Computed values

With SCAN, we obtain for Pb replacing Ge in CaPd<sub>2</sub>Ge<sub>2</sub> in I4/mmm (1 in every 10 substituted) a density of states within about 0.4 eV of the Fermi energy of 0.431 states/eV per atom. Calculations on V<sub>2</sub>AlO<sub>4</sub> in Imma with DFT-r2SCAN yield a density of states within about 0.4 eV of the Fermi energy of 0.247 states/eV per atom, a spin polarisation of the electronic states near the Fermi level of 99.91 % and a largest on-site spin moment of 2.321 μ_B. With rSCAN, we obtain for WIr<sub>3</sub>O<sub>8</sub> in P2/m a density of states within about 0.4 eV of the Fermi energy of 0.486 states/eV per atom. Calculations on Hf2CN in P2/m with SCAN yield a density of states within about 0.4 eV of the Fermi energy of 0.218 states/eV per atom. Calculations on Au<sub>4</sub>PbBi in I-4m2 (-0.8% biaxial strain in the (001) plane) with DFT-PBE yield a density of states within about 0.4 eV of the Fermi energy of 0.337 states/eV per atom. With GFN1-xTB (tight binding), we obtain for P substituting for Ge (site 2 of 2) in Si4CGe3 in Amm2 (1 in 12) a density of states within about 0.4 eV of the Fermi energy of 0.120 states/eV per atom. Calculations on germanium with DFT (LDA) yield a density of states within about 0.4 eV of the Fermi energy of 0.029 states/eV per atom. With DFT-r2SCAN, we obtain for ordered Hf<sub>0.25</sub>Zr<sub>0.75</sub>C in Cmmm (-2.4% biaxial strain in the (110) plane) a density of states within about 0.4 eV of the Fermi energy of 0.130 states/eV per atom.